crystal; space group; functional; result
La2Y3Bi4Sb; Imm2; PBEsol; volume 31.9 Å³ per atom
Zn2Ga2N2SO; Pm; r2SCAN; "hole mass (harmonic mean over directions) 0.441 m_e; energy of mixing from ZnGaNO and ZnGaNS in the Pmc21 structure 72.83 meV/atom"